DFT results

Task: estimate the LC-ωPBE-D3(BJ)/SMD//B3LYP-D4 with no outer waters result for the aqueous conversion of [Cu(C4H2O4)(H2O)2]⁻ (T-shaped, singlet, ligand bound by 1 carboxyl O) to [Cu(C4H2O4)(H2O)]⁻ (T-shaped, singlet, ligand bound by 2 carboxyl O) (balanced by liquid water; ligand, in any protonation state: maleate) (remark: not checked against measurements).
Answer: ΔG°(25 °C) -9.9 kJ mol⁻¹